DFT results

Q: What does DFT-r2SCAN give for ZrCuGeAs (P4/nmm)?
A: The wavelength (dip in reflectance) is 450 nm and the reflectance (dip in reflectance) is 46 %.

Q: What does DFT-r2SCAN give for ScRuRhGe (F4̄3m, #216)?
A: The wavelength (dip in reflectance) is 440 nm and the reflectance (dip in reflectance) is 41 %.

Task: estimate the DFT-r2SCAN result for SrCo2Ga (P63/mmc).
Answer: wavelength (dip in reflectance) 580 nm and reflectance (dip in reflectance) 44 %

Q: What does DFT-r2SCAN give for CaPdPb (P-62m)?
A: The wavelength (dip in reflectance) is 400 nm and the reflectance (dip in reflectance) is 39 %.

Task: estimate the DFT-r2SCAN result for CaAg2Sn2 (I4/mmm).
Answer: wavelength (dip in reflectance) 700 nm and reflectance (dip in reflectance) 40 %

Task: estimate the DFT-r2SCAN result for Y₃CSb (Cmmm, #65).
Answer: wavelength (dip in reflectance) 480 nm and reflectance (dip in reflectance) 35 %

Task: estimate the DFT-r2SCAN result for La₃Al₂Sn₄ (C2/m, #12).
Answer: wavelength (dip in reflectance) 460 nm and reflectance (dip in reflectance) 50 %

Q: What does DFT-r2SCAN give for BaCa₅Zn₄ (P4/mmm, #123)?
A: The wavelength (dip in reflectance) is 620 nm and the reflectance (dip in reflectance) is 56 %.

Q: What does DFT-r2SCAN give for HfRu₆Ga₅ (Cmmm, #65)?
A: The wavelength (dip in reflectance) is 670 nm and the reflectance (dip in reflectance) is 33 %.

Q: What does DFT-r2SCAN give for Mn₂Ni₃P (R3̄m, #166)?
A: The wavelength (dip in reflectance) is 670 nm and the reflectance (dip in reflectance) is 54 %.

Task: estimate the DFT-r2SCAN result for SrRuSi₂ (P2₁/m, #11).
Answer: wavelength (dip in reflectance) 670 nm and reflectance (dip in reflectance) 40 %

Q: What does DFT-r2SCAN give for Al2Ti5N3 (R-3m)?
A: The wavelength (dip in reflectance) is 560 nm and the reflectance (dip in reflectance) is 50 %.